DFT results

HfTiNb$_2$C$_2$N$_2$ [P3m1], uniaxial strain ∥ [11$\bar{2}$0]: +1% by r2SCAN → volume 11 Å³ per atom
ordered ZnS$_{0.6}$Te$_{0.4}$ [C2] by Stillinger-Weber (force field) → volume 23 Å³ per atom
Li$_3$SrAlTe$_4$ [P$\bar{4}$3m] by PBE → volume 32 Å³ per atom
Cs$_5$Sr$_2$Bi$_3$ [I4/mmm] by r2SCAN → volume 51 Å³ per atom
ordered RuGe$_{0.25}$Si$_{0.75}$ [R3], -2% isotropic strain within the (0001) plane by PBEsol → volume 13 Å³ per atom
ordered WS$_{0.5}$Se$_{1.5}$ [P3m1], -3.6% isotropic strain within the (0001) plane by GFN1-xTB (tight binding) (remark: doubtful: it relaxed to a cell whose proportions differ from the given one's by over 8%) → volume 17 Å³ per atom
In$_3$Ga$_3$Se$_5$Te [Cm] by PBE+D3(BJ) → volume 28 Å³ per atom
Pb$_2$ZrGeN$_4$ [Cm], at 5 gigapascals by PBEsol → volume 15 Å³ per atom
Nb2Mo2Se5S [Pm], +1.6% biaxial strain in the (001) plane by PET-OMAD-S (machine-learned potential) → volume 19 Å³ per atom
ordered Si$_{0.5}$Sn$_{0.5}$ [Pmma] by LDA → volume 26 Å³ per atom
RuCo$_2$NiSi$_8$ [Cmmm], -2% isotropic strain within the (001) plane by GFN1-xTB (tight binding) (remark: doubtful: it relaxed to a cell whose proportions differ from the given one's by over 8%) → volume 14 Å³ per atom
TiMo [Cmmm], +2% uniaxial strain along [001] by LDA → volume 15 Å³ per atom